compound	symmetry	system	functional	remark	surface energy [J/m2]
Tl$_{5}$Pb	Cmmm	(100) slab	r2SCAN meta-GGA	-	0.36
Ga$_{7}$BSe$_{20}$	Cm	(010) slab	r2SCAN+rVV10	perhaps lowered by a distortion	0.45
Sb$_{3}$Te$_{2}$S$_{2}$	C2/m	(40-1) slab	r2SCAN+rVV10	-	0.24
Ag$_{16}$RhSn$_{7}$Te$_{8}$S$_{16}$	P1	(010) slab	r2SCAN+rVV10	-	0.52
Nb3Al	P63/mmc	(30-31) surface	r2SCAN meta-GGA	-	2.01
ScHf$_{2}$Sb	I-4	(110) slab	r2SCAN meta-GGA	-	1.26
Hf3C2N	P-3m1	(10-12) surface	r2SCAN+rVV10	-	2.09
Ca$_{2}$Pt$_{7}$InAs$_{3}$	I-4m2	(001) slab	r2SCAN meta-GGA	-	1.07
ThWB$_{4}$	Cmmm	(110) slab	r2SCAN+rVV10	-	2.51
Y$_{2}$RhSi$_{2}$	C2/m	(20-1) slab	r2SCAN+rVV10	-	1.28
Na$_{6}$LiBa$_{2}$	C2/m	(010) slab	r2SCAN+rVV10	-	0.33
CaMg$_{3}$Zn$_{12}$S$_{16}$	I-43m	(100) slab	r2SCAN meta-GGA	-	1.18